compound	space group	theory	B0 [GPa]
TmMoO4	P-1	r²SCAN	117